Computed values

compound & system & theory & remark & result \\
\hline
Br transfer to the surface (WBr₅* → WBr₄* + Br*) on the Si-terminated (112) slab of tetragonal WSi₂ with a preadsorbed Cl layer of 6.4 atoms nm⁻² & surface cell area 1.24 nm² & RPBE//rev-vdW-DF2 & the surface itself rearranges; the layer rearranges into a higher form than its reference, and a lower one may exist; the layer has a lower arrangement that the search missed; may include a further rebuilding of the surface; the reactant is unbound in this method, so this means little & activation energy (E$_{a}$) relative to the adsorbed reactant state 0.02 eV \\
gas-phase protolysis MoH2Cp2 + H2O2 → MoH(OOH)Cp2 + H2 & - & transition-state theory with Eckart tunneling on PBE0-D3(BJ)//ωB97X-D3(BJ) & the same calculation in ωB97M-V missed its lab check on rates & log10 rate constant (cm3 molecule-1 s-1, 100 °C, high-P limit) -40.7; log10 rate constant (cm3 molecule-1 s-1, 200 °C, high-P limit) -35.0; log10 rate constant (cm3 molecule-1 s-1, 300 °C, high-P limit) -31.2; log10 rate constant (cm3 molecule-1 s-1, 400 °C, high-P limit) -28.5 \\
Y$_{2}$O$_{3}$ (bixbyite), (111) surface, no adsorbates & ligand transfer O* + COF2 → O-COF* + F*, which hands F to a top Y atom (originally bonded to 5 O), A = 1.94 nm² per surface cell & HSE06-D3(BJ)//r2SCAN+rVV10 & not checked against measurements; a higher saddle may lie on the way; the saddle covers only a later part of the step; the saddle covers only part of the step & reverse activation energy 1.46 eV \\
the gas-phase reaction cyclo[C(CHCHO)CHCHCHCH] → cyclo[C(CHCO)CHCHCHCH] + H & - & optB88-vdW//PBE0-D3(BJ) & - & molar enthalpy of reaction at 298 K 297.2 kJ mol⁻¹ \\
dissociation of adsorbed CH$_{2}$NH into adsorbed CHNH and H on the Al/Ru-terminated RuAl(110) surface & - & r2SCAN+rVV10//rev-vdW-DF2 & the same calculation in rev-vdW-DF2 missed its lab check; the slab's lower magnetic state isn't used & activation energy (E$_{a}$) relative to the adsorbed reactant state 0.03 eV; TS energy vs. gas-phase reactant -2.16 eV \\
Mo at the Σ5 (001) twist grain boundary in fcc Rh & 1.38 solute atoms per nm² & RPBE & the same calculation in r2SCAN missed its lab check & segregation energy at the most stable site, relative to the most stable site in bulk Rh (negative = bound) -0.15 eV \\
Ag at the symmetric Σ5 (310)[001] tilt GB in W (bcc) & solute in place of W, solute density per area 3.15 nm⁻² & PBEsol + SOC + Landauer transport & the same calculation in r2SCAN missed its lab check on pure metals' clean boundaries; may not be converged & change in specific resistance relative to the clean grain boundary 0.47 fΩ m²; AR 1.71 fΩ m²; mean reflection coefficient for electrons 58.0 %; area-normalised Landauer conductance, G/A 0.3388 ×10¹⁵ S/m² \\
shorted metal-ferroelectric-metal structure of Pca2_1 Hf$_{0.5}$Zr$_{0.5}$O$_{2}$(001) with Ti-terminated TiN(111) as top and bottom electrodes & thickness 8 cation planes, ordered alloy, NaCl-type TiN strained to the film, abrupt single-domain model, cubic fluorite as the polarization reference, top interface with 1/2 additional H per outermost cation, polarization down (away from the top) & RPBE on r2SCAN+rVV10 geometries & the same calculation in HSE06 missed its lab check; the film became distorted at an interface & Φ$_{n}$ (P pointing away from the interface) 0.89 eV; n-type SBH (polarization into the interface) 0.34 eV; E$_{F}$ − E$_{V}$ at the interface that the polarisation points away from 3.23 eV; p-type Schottky barrier with polarisation pointing towards the interface 3.78 eV \\
an extra Cl atom in amorphous TiSi & in one cell, at the most stable site, with nearby atoms Ti 2.40, Ti 2.43, Ti 2.44, Ti 2.51, Ti 2.70 Å away & r2SCAN & a most stable site has a host atom moved to another place, and a lower one may have been missed; a learned potential made the glass & atoms-in-molecules (AIM) net charge on the Cl atom -0.90 e; Cl partial volume (approx.) 17.4 Å^3; max. host atom displacement (Si moves most) 1.95 Å \\
reaction SiH4* + Cl* → SiH3* + HCl* on Ru/Si-terminated CsCl-type RuSi(110) precovered with 7.2 Cl per nm² & lateral cell area: 0.97 nm² & harmonic transition-state theory on rev-vdW-DF2 & this method missed its lab check on clean surfaces' barriers; an adsorbed state may be short-lived; the surface itself rearranges; the layer rearranges into a higher form than its reference, and a lower one may exist & base-10 logarithm of the per-site reverse rate constant in s⁻¹ at 300 °C and unit coverages 7.1 \\
amorphous oxide with a metal composition of In:Ga:Zn = 2:1:2 & In atom (bonded to 5 O at 2.08 to 2.20 Å), defect-free, melt-quenched sample 5 & HSE06 on r2SCAN geometries & such values missed their lab check, which had only other elements; a learned potential made the glass & ¹¹⁵In NMR quadrupolar coupling parameter C_Q 134 MHz \\
hexagonal La$_{2}$O$_{3}$ & Fe replacing La, charge +1, spin 3, about Cs symmetry, nucleus: O with 1 Fe at 1.90 Å and 3 La at 2.49 to 2.67 Å, 1.9 Å from the atom with the most spin, mean of 2 alike & r2SCAN on HSE06 geometries & - & atomic spin population (Voronoi partitioning) 0.266 electrons \\